Simulation summary

We ran GW (G0W0 from r2SCAN) on Au₂Cu₂S₄Ti (I4̄2m) and found that its calculated band gap is 1.29 eV.